First-principles data

compound; space group; case; method; remark; result
aqueous reaction H2O + Si(OH)3(C(SiH3)3) → Si(OH)4 + SiH3(CH(SiH3)2); -; 1 M undissociated species in pure water, implicit solvent only; ωB97M-V/C-PCM//B3LYP-D4; checked against only a few measurements; free-energy change ΔG from reactants to products at 25 °C -89.4 kJ/mol
amorphous Ga2O3; -; "O atom (bonded to 3 Ga; 3.75 Å from the defect) at interstitial H (charge -1; as a hydroxyl; nearest metals Ga at 2.5 Å, Ga at 2.5 Å, Ga at 2.6 Å, Ga at 2.7 Å and Ga at 2.7 Å)"; r2SCAN; "such values missed their lab check; a learned potential made the glass; metals trap two of the electrons, and in HSE06 such forms are almost never as stable as charge +1; includes a lasting rearrangement of the glass"; "¹⁷O quadrupole coupling constant (C_Q) 5.97 MHz; EFG tensor asymmetry 0.24"
the reaction H2O* + I* → HI* + OH* on Ir(111); -; -; RPBE//rev-vdW-DF2; not checked against measurements; reaction energy for separately adsorbed reactants and products 2.00 eV
hydrogen–strontium neutral-atom pair in isolation; -; lowest potential curve found, separated-atom asymptote set to zero; scalar-relativistic PBE0; not checked against measurements; "pair interaction energy at an interatomic distance of 0.05 Å 7320.5 eV; pair interaction energy at an interatomic distance of 0.07 Å 4588.4 eV; pair interaction energy at an interatomic distance of 0.1 Å 2695.4 eV; pair interaction energy at an interatomic distance of 0.125 Å 1879.2 eV; pair interaction energy at an interatomic distance of 0.15 Å 1367.5 eV; pair interaction energy at an interatomic distance of 0.2 Å 790.4 eV"
gas-phase dissociative ionization e⁻ + MeOCH2CH2OMe → CH3OCHCH2OCH3⁺ + H + 2 e⁻; -; parent molecule: 1,2-dimethoxyethane; ωB97M-V//ωB97X-D3(BJ); -; thermochemical threshold at 0 K 10.28 eV
CCHCCHCO adsorbed on Ru(0001); -; -; r2SCAN+rVV10//rev-vdW-DF2; the same calculation in rev-vdW-DF2 missed its lab check; formation energy w.r.t. CH4(g) + H2O(g) + H2(g) 5.39 eV
Hf(NMe2)4 adsorbed on Ge(100)-(2×1), with one H on each dimer atom; -; molecularly adsorbed at 0.78 per nm²; r2SCAN+rVV10; -; "total Bader charge summed over the adsorbate atoms, net of nuclear charge 0.00 e; adsorption-induced vacuum level shift -0.24 eV"
In-Ga-Zn oxide (amorphous, 4:1:1 metal atomic ratio); -; "In atom (bonded to 5 O; 2.67 Å from the defect) at interstitial H (charge +1; as a hydroxyl; nearest metals Ga at 2.4 Å, In at 2.7 Å, In at 2.7 Å, Ga at 2.9 Å and Ga at 3.1 Å)"; HSE06 on r2SCAN geometries; "such values missed their lab check, which had only other elements; a learned potential made the glass"; ¹¹⁵In quadrupolar coupling constant C_Q 395 MHz
4H-silicon carbide; P63mc; interstitial Au (Au_{i}); DD-RSH-CAM; "a lower state may be missing; this method missed its lab check"; lower end of the stable charge-state range -1 e
O-adsorbed W(110) (θ = 1.2 O/nm², initially adsorbate-free surface); -; reaction 1/2 O2(g) → O(surface), lateral cell area of 0.85 nm²; RPBE//r2SCAN+rVV10; r2SCAN+rVV10 missed its lab check; ΔEr averaged over coverage from 0 to this value -3.81 eV
bare amorphous InGaZnO4; -; "surface Ga atom (bonded to 3 O, and to O of the adsorbate; 2.0 Å below the adsorbate-free surface's top heavy atom) beside intact adsorbed CO2, coverage 0.86 per nm²"; r2SCAN ΔSCF on r2SCAN+rVV10 geometries; "its lab check passed, but had no case like this; one small patch, and a learned potential made the glass; a bond of the surface opens"; "Ga 2p3/2 core-level shift with respect to the substrate line 0.52 eV; initial-state component of the Ga 2p3/2 binding energy shift with respect to the substrate line 0.21 eV; final-state contribution to the Ga 2p3/2 core-level shift relative to the substrate peak 0.31 eV"
H2S on an initially clean (100) surface of MgO; -; molecularly adsorbed at 0.71 per nm²; RPA@PBEsol//r2SCAN+rVV10; at best metastable, as a reacted form is lower in r2SCAN+rVV10; binding energy to the surface (negative if bound) -0.16 eV
SnCl(OH2)⁺ + Cl + 2e⁻ channel in electron ionization of gaseous SnCl2(OH2); -; -; CCSD(T)//ωB97X-D3(BJ); not checked against measurements; thermochemical threshold at 0 K 10.44 eV
thermal ALD of RhAl on Al/Rh-terminated RhAl(110) from Rh(C2H4)2Cp, then AlH(CH3)2; -; doses: 10 Pa for 2 s then 100 Pa for 10 s, with 5 s purges; a mean-field microkinetic model on RPBE//rev-vdW-DF2 (worse than guessing on published processes); "this model missed its lab check; the model has no sink for the precursor's carbon, so any that stays limits growth; no growth of RhAl, with solid C favoured; that may be false, as this functional puts deposition too far uphill; not yet steady"; "net Al growth per cycle at 300 °C 0.035 atoms/nm²; net Rh growth per cycle at 300 °C 0.00 atoms/nm²"
In-Ga-Zn oxide (amorphous, 1:3:6 metal atomic ratio); -; In atom (bonded to 5 O at 2.05 to 2.25 Å), pristine, quenched model 2; r2SCAN; "such values missed their lab check, which had only other elements; a learned potential made the glass; the sign means little, as η is near 1"; "¹¹⁵In quadrupolar coupling constant C_Q 178 MHz; EFG tensor asymmetry 0.99"
hydroxylated m-HfO2(-111) with terminal and bridging OH coverages of 2.3 and 2.3 nm⁻²; -; "surface Hf atom (bonded to 6 O, and to N of the adsorbate; 1.5 Å below the adsorbate-free surface's top heavy atom) beside intact adsorbed ZrCp(NMe2)3, adsorbed at an areal density of 0.76/nm²"; r2SCAN ΔSCF on r2SCAN+rVV10 geometries; "its lab check passed, but had no case like this; less sure for a transition metal in a compound"; "Hf 4f7/2 core-level shift with respect to the substrate line 0.09 eV; initial-state component of the Hf 4f7/2 binding energy shift with respect to the substrate line 0.11 eV; final-state contribution to the Hf 4f7/2 core-level shift relative to the substrate peak -0.02 eV"